Simulation summary

Mg3Ni18Pt2B6 [Cm], distant dopant pair; DFT-PBEsol; shortest Pt–Pt distance: 4.079 angstrom